First-principles data

Compound  Functional  Remark  Segregation energy from its most stable site in bulk Cu (negative if bound) [eV]
Al migration along the Σ5 (210)[001] symmetric tilt grain boundary in fcc Cu  RPBE  the same calculation in r2SCAN missed its lab check  -0.09